First-principles data

Formula & Symmetry & Case & Theory & Remark & Result \\
\hline
WHfSi & #62 & - & r²SCAN+rVV10 & - & spectral reflectance at 589 nm 50.79 %; RI at 589 nm 3.659; Im(ñ) at 589 nm 2.834; RI at 193 nm 2.035; Im(ñ) at 193 nm 2.023 \\
VTiB2 & #12 & 2:2 superlattice & RPA@r²SCAN & - & enthalpy of formation -0.83 eV/atom \\
Mg4S2SeTe & #115 & - & r²SCAN & - & directionally averaged hole effective mass (harmonic mean) 0.690 mₑ \\
Al2Ni4Ru2C & #123 & - & HSE06 & doubtful: it includes the strain energy of another functional's geometry & enthalpy of formation -0.33 eV/atom \\
LaCeAu2Sb2Bi2 & #25 & 1:1 superlattice & PBEsol & - & volume 25.4 Å3/atom \\
SnSi2Ge2C & #6 & 1:1 superlattice & LDA & doubtful: differences from other cells or methods may come from unequal k-meshes, smearings or other settings & average DOS within approximately ±0.4 eV of the Fermi level 0.130 states/eV per atom \\
ordered Cu3Si0.5Ge0.5 & #25 & 1:1 superlattice & PET-MAD-S 1.6 (machine-learned potential) & - & shear modulus (VRH average) 55.43 GPa; polycrystalline Young's modulus (Hill) 146.0 GPa; highest Gamma-point phonon wavenumber of the calculated cell 284.2 cm^-1; Poisson's ratio (Voigt–Reuss–Hill average) 0.317; polycrystalline longitudinal sound velocity 4.970 km s⁻¹; polycrystalline transverse sound velocity 2.573 km s⁻¹ \\
NbTaSc2N4 & #160 & 2:2 superlattice & r²SCAN & - & density 7.975 g/cm³; mean nearest-neighbour distance 2.192 Å; unit-cell edge length a 3.052 Å; cell length c 65.01 Å; avg. distance from Nb to its 6 NNs 2.223 Å; avg. distance from Ta to its 6 NNs 2.218 Å \\
Ba2Sr2SbBiO & #8 & 2:2 superlattice & DSH & - & theoretical bandgap energy 1.43 eV \\
LaFI2 & - & free-standing 2D crystal, 2L, parallel orientation, I eclipsing I & HSE12 & - & CBM depth below vacuum 3.29 eV \\
CdZnMg2SSe3 & #8 & 1:1 superlattice & PBEsol & - & enthalpy of formation -0.94 eV/atom \\
RhPtAg & P2/m & 1 + 1 superlattice & r²SCAN & - & volume 15.3 Å3/atom \\
Al2Rb2AsP & #10 & 1:1 superlattice & PBEsol & - & directionally averaged hole effective mass (harmonic mean) 0.438 mₑ \\
Ir5WTa6 & #65 & - & BEEF-vdW & - & theoretical bandgap energy 0.00 eV \\
Mo3Nb & #123 & - & PBEsol & - & enthalpy of formation -0.09 eV/atom \\
Ag2Ca2SrBa & #12 & 2:2 superlattice & MACE-MPA-0 (machine-learned potential) & - & volume 36.4 Å3/atom \\